Task: estimate the DFT (r2SCAN) result for Ga2Au9Sr3 (space group No. 71).
Answer: absorptive part of the interband relative permittivity at 3 eV 6.4 and absorptive part of the interband relative permittivity at 5 eV 5.3

Task: estimate the DFT (r2SCAN) result for GaInAgMg (space group No. 160).
Answer: absorptive part of the interband relative permittivity at 0.5 eV 26, absorptive part of the interband relative permittivity at 0.75 eV 35, absorptive part of the interband relative permittivity at 1 eV 33, absorptive part of the interband relative permittivity at 1.25 eV 30, absorptive part of the interband relative permittivity at 1.5 eV 31 and absorptive part of the interband relative permittivity at 2 eV 32